DFT results

hybrid DFT (HSE06) gives cubic NiCuAl2 intermetallic in Fm-3m (remark: without LO-TO splitting) a highest phonon wavenumber at q = 0 (without LO–TO splitting) of 312 1/cm. rVV10 predicts that Zn2SCl2 in P-3m1 (remark: without LO-TO splitting) has a highest phonon wavenumber at q = 0 (without LO–TO splitting) of 270 1/cm. DFT (r2SCAN) predicts that In5GaS8 in I-4 (remark: without LO-TO splitting) has a highest phonon wavenumber at q = 0 (without LO–TO splitting) of 320 1/cm. DFT-LDA predicts that cubic Pd3Si (palladium silicide) in Pm-3m (remark: without LO-TO splitting) has a highest phonon wavenumber at q = 0 (without LO–TO splitting) of 256 1/cm. DFT (PBEsol) gives rhombohedral Mg3VRh4 intermetallic in R-3m (remark: without LO-TO splitting) a highest phonon wavenumber at q = 0 (without LO–TO splitting) of 337 1/cm. PET-MAD-S 1.6 (machine-learned potential) predicts that BaRh3B2 in P6/mmm (remark: without LO-TO splitting) has a highest phonon wavenumber at q = 0 (without LO–TO splitting) of 544 1/cm. DFT (PBEsol) predicts that rhombohedral LaYBi2 intermetallic in R-3m (-0.5% biaxial strain in the (10-10) plane) (remark: without LO-TO splitting) has a highest phonon wavenumber at q = 0 (without LO–TO splitting) of 159 1/cm. HISS predicts that rhombohedral Sn4PbSi3 (tin lead silicide) in R3m (remark: without LO-TO splitting) has a highest phonon wavenumber at q = 0 (without LO–TO splitting) of 475 1/cm. r2SCAN+D3(BJ)-ATM predicts that SrZnWO5 in C2/c (remark: without LO-TO splitting) has a highest phonon wavenumber at q = 0 (without LO–TO splitting) of 931 1/cm. DFT (PBEsol) predicts that rhombohedral Al7As2Sb5 in R3m (remark: without LO-TO splitting) has a highest phonon wavenumber at q = 0 (without LO–TO splitting) of 359 1/cm. AM05 gives trigonal ordered Na0.5Li0.5BeAs in P-3m1 (remark: without LO-TO splitting) a highest phonon wavenumber at q = 0 (without LO–TO splitting) of 596 1/cm. DFT (PBEsol) predicts that NaLi2F3 in Immm (remark: without LO-TO splitting) has a highest phonon wavenumber at q = 0 (without LO–TO splitting) of 506 1/cm. PET-MAD-S 1.6 (machine-learned potential) predicts that rhombohedral Zr2Mo3Ir intermetallic in R-3m (+3% shear strain between [11-20] and [1-100]) (remark: without LO-TO splitting) has a highest phonon wavenumber at q = 0 (without LO–TO splitting) of 296 1/cm. hybrid DFT (HSE06) predicts that tetragonal MnAl (manganese aluminum) in P4/mmm (remark: doubtful; without LO-TO splitting) has a highest phonon wavenumber at q = 0 (without LO–TO splitting) of 282 1/cm. hybrid DFT (HSE06) gives monoclinic InAl2GaBAs5 in Cm (+3% biaxial strain in the (001) plane, other dimensions held) (remark: without LO-TO splitting) a highest phonon wavenumber at q = 0 (without LO–TO splitting) of 575 1/cm. EAM (force field) predicts that tetragonal ZrNi2Cu intermetallic in I-4m2 (remark: without LO-TO splitting) has a highest phonon wavenumber at q = 0 (without LO–TO splitting) of 299 1/cm. DFT (PBEsol) predicts that In2C3N6 in C2/m (remark: without LO-TO splitting) has a highest phonon wavenumber at q = 0 (without LO–TO splitting) of 2097 1/cm. DFT (r2SCAN) predicts that orthorhombic Pb2SrS3 (lead strontium sulfide) in Immm (on the lattice of Ba2SrS3) (remark: without LO-TO splitting) has a highest phonon wavenumber at q = 0 (without LO–TO splitting) of 176 1/cm. DFT (r2SCAN) gives tetragonal SrYAl4 intermetallic in I-4m2 (remark: without LO-TO splitting) a highest phonon wavenumber at q = 0 (without LO–TO splitting) of 397 1/cm. PET-MAD-S 1.6 (machine-learned potential) gives tetragonal FrRb2TaO4 (francium rubidium tantalum oxide) in I-42m (on the lattice of FrK2TaO4) (remark: without LO-TO splitting) a highest phonon wavenumber at q = 0 (without LO–TO splitting) of 856 1/cm. hybrid DFT (HSE06) predicts that monoclinic MgZn5CdO7 (magnesium zinc cadmium oxide) in Cm (remark: without LO-TO splitting) has a highest phonon wavenumber at q = 0 (without LO–TO splitting) of 603 1/cm. DFT (r2SCAN) gives trigonal Cd2SrAs2 (cadmium strontium arsenide) in P-3m1 (remark: without LO-TO splitting) a highest phonon wavenumber at q = 0 (without LO–TO splitting) of 164 1/cm. PET-OMat-S (machine-learned potential) gives Y2Fe4Si3Ge in Amm2 (+2.4% biaxial strain in the (001) plane) (remark: without LO-TO splitting) a highest phonon wavenumber at q = 0 (without LO–TO splitting) of 400 1/cm. hybrid DFT (HSE06) gives cubic VPd7 intermetallic in Fm-3m (remark: without LO-TO splitting) a highest phonon wavenumber at q = 0 (without LO–TO splitting) of 226 1/cm.